the reaction Al(N(CH3)2)3* → Al(N(CH3)2)2* + N(CH3)2* on Al/Ni-terminated NiAl(110) precovered with 3.7 PF3 per nm² (1.64 nm² cell) was studied in optB88-vdW//rev-vdW-DF2 (remark: the same calculation in rev-vdW-DF2 missed its lab check on clean surfaces' barriers; the layer rearranges into a higher form than its reference, and a lower one may exist), where its activation barrier from the adsorbed reactant equals 0.93 eV.
Within rev-vdW-DF2, the reaction C2H2* → 2 CH* on Si-terminated Mo3Si(110) precovered with 17.7 Si per nm² (1.35 nm² cell) (remark: this method missed its lab check on clean surfaces' barriers; the surface itself rearranges; the search may have missed a lower arrangement of the layer; the barrier may be too low, as DFT didn't follow the whole path) is found to have an activation barrier from the adsorbed reactant of 1.46 eV, an energy of the transition state relative to the gas-phase reactant of -0.92 eV and an energy of the transition state less that on the clean surface, both relative to the gas of 0.42 eV.
the SiH₃CH₃* → CH₃* + SiH₃* step on Si-terminated tetragonal-phase WSi₂(112) at an Br pre-coverage of 6.4 nm⁻² (1.24 nm² cell) was studied in r2SCAN+rVV10//rev-vdW-DF2 (remark: the same calculation in rev-vdW-DF2 missed its lab check on clean surfaces' barriers; the surface itself rearranges; the layer has a lower arrangement that the search missed; the layer rearranges into a higher form than its reference, and a lower one may exist; only an estimate, as no saddle converged), where its activation barrier from the adsorbed reactant equals 2.66 eV.
the reaction Ir(hfac)(CO)2* → Ir(CO)2* + hfac* on Ir(111) precovered with 7.4 Si per nm² (1.61 nm² cell, hfac: hexafluoroacetylacetonate) was studied in RPBE//rev-vdW-DF2 (remark: the surface itself rearranges; only an estimate, as no saddle converged), where its activation barrier from the adsorbed reactant equals 1.69 eV.
the reaction Rh(acac)(cod)* → Rh(cyclo[CH2CH2CHCHCH2CHCHCH])(acac)* + H* on Rh(111) precovered with 15.9 Zn per nm² (1.57 nm² cell, acac: acetylacetonate, cod: 1,5-cyclooctadiene) was studied in RPBE//rev-vdW-DF2 (remark: the reactant is unbound in this method, so this means little), where its activation barrier from the adsorbed reactant equals 2.63 eV.
Within rev-vdW-DF2, adsorbed CH₂C → adsorbed CHC + adsorbed H on θ-CuAl₂(101) with Al/Cu termination (remark: this method missed its lab check; the surface itself rearranges) is found to have an activation barrier from the adsorbed reactant of 1.12 eV.
the reaction Mo(N(CH3)2)4* → Mo(N(CH3)2)3* + N(CH3)2* on Mo(321) precovered with 3.0 N(CH3)2 per nm² (1.67 nm² cell) was studied in rev-vdW-DF2 (remark: this method missed its lab check on clean surfaces' barriers), where its activation barrier from the adsorbed reactant equals 0.30 eV and its energy of the transition state relative to the gas-phase reactant equals -1.71 eV.
Within optB88-vdW//rev-vdW-DF2, CH₂* dissociation to CH* + H* on the Ti₅Si₃(0001) surface exposing both Si and Ti (remark: the same calculation in rev-vdW-DF2 missed its lab check; the program warned about an electronic state) is found to have an activation barrier from the adsorbed reactant of 0.53 eV.
the reaction SiH4* → SiH3* + H* on Co/Si-terminated CoSi(100) precovered with 2.6 acac per nm² (1.56 nm² cell, acac: acetylacetonate) was studied in optB88-vdW//rev-vdW-DF2 (remark: the same calculation in rev-vdW-DF2 missed its lab check on clean surfaces' barriers; the barrier may be too high, as the path starts above the reactants' lowest state; the top lies below the separated reactants or products), where its activation barrier from the adsorbed reactant equals 0.48 eV and its reverse activation barrier from the separately adsorbed products equals -0.03 eV.
Within r2SCAN+rVV10//rev-vdW-DF2, the dissociation of Co(CO)₃(NO)* into Co(CO)₂(NO)* and CO* on the Si-terminated CoSi₂(111) slab precovered by N(CH₃)₂ at 2.7 per nm² (1.12 nm² cell) (remark: the same calculation in rev-vdW-DF2 missed its lab check on clean surfaces' barriers; DFT didn't follow the whole path) is found to have an activation barrier from the adsorbed reactant of 0.35 eV.
the reaction Sc(CH3NC(CH3)NCH2)Cp2* → ScCp2* + CH3NC(CH3)NCH2* on Sc/Si-terminated ScSi(010) (axes c < a < b) was studied in r2SCAN+rVV10//rev-vdW-DF2 (remark: the same calculation in rev-vdW-DF2 missed its lab check; an adsorbate's ring lies on the surface, and has nearly left its metal; only an estimate, as no saddle converged), where its activation barrier from the adsorbed reactant equals 1.04 eV.
Within rev-vdW-DF2, AlClI₂* → AlI₂* + Cl* on η2-CuAl(001) (Al/Cu-terminated, axis convention b < c < a) (remark: this method missed its lab check) is found to have an activation barrier from the adsorbed reactant of 0.31 eV and an energy of the transition state relative to the gas-phase reactant of -2.13 eV.
CH₂CC* dissociation to CHCC* + H* on the HfN(100) surface exposing both Hf and N was studied in rev-vdW-DF2 (remark: this method missed its lab check), where its activation barrier from the adsorbed reactant equals 1.30 eV.
Within optB88-vdW//rev-vdW-DF2, the reaction SiH3N(CH3)2* → N(CH3)2* + SiH3* on Si-terminated TaSi2(10-12) precovered with 17.7 Ta per nm² (1.53 nm² cell) (remark: the same calculation in rev-vdW-DF2 missed its lab check on clean surfaces' barriers; an adsorbed state may be short-lived; it may split as it lands; the layer has a lower arrangement that the search missed; further bonds break past the saddle) is found to have an activation barrier from the adsorbed reactant of 0.25 eV.
Within optB88-vdW//rev-vdW-DF2, the reaction HCOOH* → CHOH* + O* on Ru(0001) precovered with 1.9 (MeCp) per nm² (1.59 nm² cell) (remark: the same calculation in rev-vdW-DF2 missed its lab check on clean surfaces' barriers) is found to have an activation barrier from the adsorbed reactant of 0.75 eV.
the reaction Ru(EtCp)* → Ru(cyclo[C(CH2CH2)CHCHCHCH])* + H* on Al/Ru-terminated RuAl(110) was studied in RPBE//rev-vdW-DF2, where its activation barrier from the adsorbed reactant equals 0.84 eV.
Within optB88-vdW//rev-vdW-DF2, the transfer of one hydrogen atom from Ni(CH₂CHCH₂)₂* to the surface, leaving Ni(CH₂CHCH₂)(CH₂CHCH)*, on Cl-modified NiSi(111) (Ni/Si-terminated, 5.2 preadsorbed Cl/nm²) (1.16 nm² cell) (remark: the same calculation in rev-vdW-DF2 missed its lab check on clean surfaces' barriers; the layer rearranges into a higher form than its reference, and a lower one may exist; the barrier may be too high, as the path starts above the reactants' lowest state; the search may have missed a lower arrangement of the layer) is found to have an activation barrier from the adsorbed reactant of 1.27 eV.
the reaction Ti(CH3)Cp2* → TiCp2* + CH3* on Si-terminated TiSi(210) (axes b < c < a) was studied in rev-vdW-DF2 (remark: this method missed its lab check; the surface itself rearranges; only an estimate, as no saddle converged), where its activation barrier from the adsorbed reactant equals 0.74 eV.
Within optB88-vdW//rev-vdW-DF2, the reaction SiH3CH3* → SiH2CH3* + H* on Ru/Si-terminated CsCl-type RuSi(110) precovered with 7.2 Cl per nm² (0.97 nm² cell) (remark: the same calculation in rev-vdW-DF2 missed its lab check on clean surfaces' barriers; the layer rearranges into a higher form than its reference, and a lower one may exist; the surface itself rearranges) is found to have an activation barrier from the adsorbed reactant of 0.47 eV.
the reaction Al(CH3CH(CH2)CH3)2Br* → Al(CH3CH(CH2)CH3)2* + Br* on Al-terminated D023-ZrAl3(110) was studied in RPBE//rev-vdW-DF2 (remark: a lower path, on which other bonds change too, may exist), where its activation barrier from the adsorbed reactant equals 0.17 eV and its energy of the transition state relative to the gas-phase reactant equals -0.04 eV.
the reaction H2* → 2 H* on Al-terminated γ-TiAl(110) precovered with 8.8 H per nm² (1.37 nm² cell) was studied in rev-vdW-DF2 (remark: this method missed its lab check on clean surfaces' barriers), where its activation barrier from the adsorbed reactant equals 0.85 eV, its reverse activation barrier from the separately adsorbed products equals 1.19 eV, its energy of the transition state relative to the gas-phase reactant equals 0.80 eV and its energy of the transition state less that on the clean surface, both relative to the gas equals -0.04 eV.
*CHCHNH₂ → *CHCHNH + *H on Ni₂Al₃(101̄1) (Al-terminated) was studied in optB88-vdW//rev-vdW-DF2 (remark: the same calculation in rev-vdW-DF2 missed its lab check), where its activation barrier from the adsorbed reactant equals 0.91 eV.
the reaction Co(CO)3(NO)* → Co(CO)3* + NO* on Al/Co-terminated CoAl(110) precovered with 14.3 Al per nm² (0.91 nm² cell) was studied in r2SCAN+rVV10//rev-vdW-DF2 (remark: the same calculation in rev-vdW-DF2 missed its lab check on clean surfaces' barriers; the surface itself rearranges; the layer rearranges into a lower form than its reference; an adsorbed state may be short-lived; only an estimate, as no saddle converged; the slab's lower magnetic state isn't used), where its activation barrier from the adsorbed reactant equals 0.43 eV.